Compound & Space group & Method & Result \\
\hline
Ba2SnTe2S2 & P2_1/m, monoclinic & DFT (r2SCAN) & r2SCAN gap without SOC 1.01 eV \\
C16H18BrNO4 & P2_1, monoclinic & r2SCAN+rVV10 & hole mass along the a-axis 5.3 m0; b-axis hole mass m_h,b 11 m0 \\